Formula & System & Method & Remark & Result \\
\hline
methylated amorphous SiO2 (a model of SiOCH), with 2.8 Si-CH3 and 1.4 OH per nm² & reaction O-H* + MoO2Cl2 → O-MoO2Cl* + HCl at a full inhibitor layer of bis(dimethylamino)dimethylsilane (bound by SiMe2(NMe2)2 + H* → SiC4H12N* + C2H7N; 0.7 per nm²), 1.45 nm² cell, gas at 10 Pa & transition-state theory on rev-vdW-DF2//r2SCAN+rVV10 & not checked against measurements; one patch of a glass that a learned potential made; the slab may have a lower form; with estimated vibrations & lg(r$_{net}$ / s⁻¹) per site, competing pathways excluded, T = 250 °C -6.6; lg(r$_{net}$ / s⁻¹) per site, competing pathways excluded, T = 400 °C -5.2; lg(r$_{net}$ / s⁻¹) per site, competing pathways excluded, T = 550 °C -4.2 \\
Ru(0001) (clean surface) & reaction HfCp(NMe2)3 → Hf(C5H5)(NMe2)2* + NMe2* (HfCp(NMe2)3 = (cyclopentadienyl)tris(dimethylamido)hafnium) at a full inhibitor layer of C6H6 (bound by C6H6 → C6H6*; 2.5 per nm²), 1.57 nm² cell, gas at 10 Pa & transition-state theory on optB88-vdW//r2SCAN+rVV10 & not checked against measurements; includes a rearrangement of the surface; the inhibitors move aside, over an unknown barrier; the product can fall back, so it assumes a further step that takes 1 s; with estimated vibrations & lg(r$_{net}$ / s⁻¹) per site, competing pathways excluded, T = 150 °C -33.8; lg(r$_{net}$ / s⁻¹) per site, competing pathways excluded, T = 250 °C -31.3; lg(r$_{net}$ / s⁻¹) per site, competing pathways excluded, T = 350 °C -29.5 \\
a-Al$_2$O$_3$ with an OH site density of 7.2 sites/nm² & reaction [C6H6N]* + MoCp2H2 → H* + [C6H6N]MoH(C5H5)2 (MoCp2H2 = bis(cyclopentadienyl)dihydridomolybdenum) at a full inhibitor layer of aniline (bound by aniline + OH* → C6H6N* + H2O; 4.5 per nm²), less one molecule per cell,, 1.11 nm² cell, gas at 10 Pa & transition-state theory on HSE06-D3(BJ)//r2SCAN+rVV10 & not checked against measurements; from a constrained structure, not a true saddle; one patch of a glass that a learned potential made; the slab has a lower form; with estimated vibrations & lg(r$_{net}$ / s⁻¹) per site, competing pathways excluded, T = 150 °C -30.0; lg(r$_{net}$ / s⁻¹) per site, competing pathways excluded, T = 250 °C -24.4; lg(r$_{net}$ / s⁻¹) per site, competing pathways excluded, T = 350 °C -20.6 \\
a-HfO$_2$ with an OH site density of 6.7 sites/nm² & reaction [C4H9O3P]H* + MoCl5 → [C4H9O3P]MoCl4* + HCl at a full inhibitor layer of butylphosphonic acid (bound by BuPO3H2 + OH* → PC4H10O3* + H2O; 3.3 per nm²), less one molecule per cell,, 1.19 nm² cell, gas at 10 Pa & transition-state theory on optB88-vdW//r2SCAN+rVV10 & not checked against measurements; from a constrained structure, not a true saddle; one patch of a glass that a learned potential made; the true top may be higher; with estimated vibrations & lg(r$_{net}$ / s⁻¹) per site, competing pathways excluded, T = 250 °C -4.9; lg(r$_{net}$ / s⁻¹) per site, competing pathways excluded, T = 400 °C -4.2; lg(r$_{net}$ / s⁻¹) per site, competing pathways excluded, T = 550 °C -3.8 \\